Calculated properties

CaZnGe (P63/mmc), (0001) surface; DFT-r2SCAN; surface energy per unit area 0.97 J/m²
AgCuZnGeTe4 (I-4), (101) surface; r2SCAN+rVV10; surface energy per unit area 0.48 J/m²
Sr2IrO4 (I4/mmm), (001) surface; DFT-r2SCAN; surface energy per unit area 0.80 J/m²
Mn3W2Si(0001) (No. 194); DFT-r2SCAN; surface energy per unit area 3.10 J/m²
Sr5Tl3 (I4/mcm), (103) surface; DFT-PBEsol; surface energy per unit area 0.52 J/m²
Cd2HgSeS2(010) (No. 44); r2SCAN+rVV10; surface energy per unit area 0.43 J/m²
ordered Sr2Ge0.125Si0.875O4(10-1) (No. 1); DFT-r2SCAN; surface energy per unit area 0.95 J/m²
CdCu2SiTe2Se2(100) (No. 5); DFT-r2SCAN (remark: may be polar); surface energy per unit area 0.63 J/m²
BaTaS3 (P63/mmc), (21-30) surface; r2SCAN+rVV10; surface energy per unit area 0.50 J/m²
B2 CoHf(110); DFT-r2SCAN; surface energy per unit area 2.24 J/m²
Cu3Pd4(110) (No. 12); DFT-r2SCAN; surface energy per unit area 1.58 J/m²
CdInPSe (R3m), (01-18) surface; DFT-r2SCAN; surface energy per unit area 0.53 J/m²
TaNaN2(10-14) (No. 166); DFT-r2SCAN; surface energy per unit area 0.92 J/m²
Y11Ni4In9 (Cmmm), (120) surface; DFT-r2SCAN; surface energy per unit area 1.18 J/m²
AgSbTe(010) (No. 62); DFT-r2SCAN; surface energy per unit area 0.32 J/m²
V6Li3O16(10-1) (No. 6); DFT-r2SCAN; surface energy per unit area 0.47 J/m²